When a nitrogen–lanthanum defect pair (N_O–La_Hf) in hafnium zirconate (space group Pc) (polar orthorhombic phase, Hf and Zr in alternate (001) planes, charge +1, spin 1/2, on the O site with 2 Hf and 2 Zr at a mean 2.19 Å, about C1 symmetry, nucleus: La with 7 O at 2.27 to 2.77 Å and 1 N at 2.64 Å, part of the defect, 2.64 Å from the atom with the most spin) is calculated with r2SCAN on HSE06 geometries (remark: this charge is never the stable one; the isotropic part lacks core polarization), the isotropic ¹³⁹La hyperfine coupling a is -11.9 MHz and the axial ¹³⁹La hyperfine coupling b (A∥ = a + 2b) is -3.05 MHz. We ran DD-PBE0 on HSE06 geometries on a zirconium–lanthanum defect pair (Zr_Al–La_Al) in sapphire (aluminum(III) oxide) (charge 0, spin 1/2, about C3 symmetry, nucleus: La with 9 O at 2.15 to 2.95 Å, part of the defect, 3.04 Å from the atom with the most spin) (remark: hardly checked against measurements for such a metal; the isotropic part lacks core polarization) and found that its isotropic ¹³⁹La hyperfine coupling a is 0.92 MHz and its axial ¹³⁹La hyperfine coupling b (A∥ = a + 2b) is 3.40 MHz.